Simulation summary

* MgAs2 in I4122: revTPSS electron band mass 0.14 m_0
* Cd4Zn2Se2Te3S in P1: PBEsol electron band mass 0.08 m_0
* CsRbLiInH6 in #156: r2SCAN electron band mass 0.45 m_0
* Ag2ZnSiS2TeSe in #8: r2SCAN electron band mass 0.16 m_0
* Mg5S2SeTe2 in #160: rMS-RPBEl electron band mass 0.26 m_0
* CsK2H6N3 in #8: PBEsol electron band mass 0.41 m_0
* Ba4MgS5 in #166: r2SCAN electron band mass 0.48 m_0
* LiZrRhPb in F-43m: PBEsol electron band mass 2.63 m_0
* SrPdO3 in #186: MS1 electron band mass 1.95 m_0
* LaYCu2O4 in P-3m1: r2SCAN electron band mass 0.86 m_0
* SnSbO2I in #107: r2SCAN electron band mass 0.30 m_0
* Pb4CdSTe4 in #160: r2SCAN (remark: doubtful) electron band mass 0.16 m_0